Formula	Case	Theory	Remark	log10 of the site-normalized net reaction rate in s⁻¹ at 150 °C, with competing channels neglected	log10 of the site-normalized net reaction rate in s⁻¹ at 250 °C, with competing channels neglected	log10 of the site-normalized net reaction rate in s⁻¹ at 350 °C, with competing channels neglected	log10 of the site-normalized net reaction rate in s⁻¹ at 450 °C, with competing channels neglected
amorphous SiO2 with 4.1 OH per nm²	reaction OH* + ethanedithiol → C2H5S2* + H2O (ethanedithiol = 1,2-ethanedithiol), 1.45 nm² cell, gas at 10 Pa	transition-state theory on rev-vdW-DF2//r2SCAN+rVV10	this method missed its lab check on sticking probabilities; one patch of a glass that a learned potential made; the slab has a lower form	-11.6	-9.8	-8.5	-7.6